| formula | symmetry | system | theory | remark | theoretical band gap [eV] | expt. |
|---|---|---|---|---|---|---|
| CuAgHgGeSe3Te | P1 | - | hybrid DFT (HSE06) | doubtful | 0.37 | - |
| Nb2Si | P-62m | - | hybrid DFT (HSE06) | - | 0.00 | - |
| VRu3B | Pm-3m | - | hybrid DFT (HSE06) | - | 0.00 | - |
| LaNi2Ga | R-3m | on the lattice of LaNi2Si | HISS | - | 0.00 | - |
| Zn2In | Cmcm | - | HSE12 | - | 0.00 | - |
| Ta3W5N8 | C2/m | - | DFT-PBEsol | - | 0.00 | - |
| TiPt2Se4Te2 | P-3m1 | under uniaxial strain of -2% in the [11-20] direction | r2SCAN+D3(BJ) | - | 0.00 | - |
| stannite Cu2ZnSiTe4 | I-42m | under uniaxial strain of -1.5% in the [110] direction | hybrid DFT (HSE06) | doubtful: the cell isn't fully relaxed | 1.05 | unstrained Cu2ZnSiTe4 (stannite, I-42m): band gap 1.47 eV (300 K, direct) |